Computed values

compound  symmetry  system  theory  remark  result
monoclinic YAl3O6  C2/m, No. 12  -3.6% biaxial strain parallel to (001)  r2SCAN  -  maximum distance from Y to its first-shell neighbors 2.341 Å; out-of-plane strain normal to (001) 2.572 %
monoclinic YScAlN3  C2/m, No. 12  +1.2% strain applied along the [001] axis  PBE  -  maximum distance from Y to its first-shell neighbors 2.422 Å; average strain perpendicular to the loading direction -0.405 %
YRe2SiC  Cmcm  at 2 GPa  PBE  -  maximum distance from Y to its first-shell neighbors 2.714 Å; volume change -0.944 %
monoclinic YNbO4  P21/c, No. 14  +2.4% biaxial strain parallel to (001)  r2SCAN  -  maximum distance from Y to its first-shell neighbors 2.367 Å; out-of-plane strain normal to (001) -1.880 %
orthorhombic Y2Se3  Pnma, No. 62  -  rev-vdW-DF2  -  maximum distance from Y to its first-shell neighbors 2.979 Å
orthorhombic YAl2N3  Cmc21, No. 36  -  PBEsol  -  maximum distance from Y to its first-shell neighbors 2.394 Å
monoclinic Y4AsO4Cl  P2/m, No. 10  +0.5% strain applied along the [010] axis  r2SCAN  -  maximum distance from Y to its first-shell neighbors 2.355 Å; average strain perpendicular to the loading direction -0.137 %
beta-Y2Si2O7  -  +0.8% biaxial strain parallel to (100)  PBE  -  maximum distance from Y to its first-shell neighbors 2.336 Å; out-of-plane strain normal to (100) -0.662 %
FeB-type YNi  -  -0.8% biaxial strain parallel to (001)  PBEsol  -  maximum distance from Y to its first-shell neighbors 2.950 Å; out-of-plane strain normal to (001) 0.993 %
perovskite YCrO3  -  -  PBE  not the ground state  maximum distance from Y to its first-shell neighbors 2.677 Å
monoclinic Y6TaNbO14  C2/m, No. 12  +1.5% biaxial strain parallel to (010)  PBE  -  maximum distance from Y to its first-shell neighbors 2.605 Å; out-of-plane strain normal to (010) -1.183 %
orthorhombic Y3Ru  Pnma, No. 62  -  PBEsol  -  maximum distance from Y to its first-shell neighbors 2.919 Å